{"formula": "SiO₂(101) (α-cristobalite, 4.9 single silanols/nm²)", "case": "band of the bend of OH bonded to Si (mixed with the Si-O stretch of OH bonded to Si; motion of the slab's own bonds; 2 modes per cell) at the reacting site before the step O-H* + HfCl4 → O-HfCl3* + HCl, supercell cross-section 1.6 nm²", "xc": "rev-vdW-DF2", "remark": "such values missed their lab check in r2SCAN+rVV10", "harmonic wavenumber (intensity-weighted mean) [cm-1]": 977}